First-principles data

1. rubidium lead trichloride (RbPbCl₃) (Pnma): hybrid DFT (HSE06) computed smallest valence-to-conduction band separation at the same k-point 4.48 eV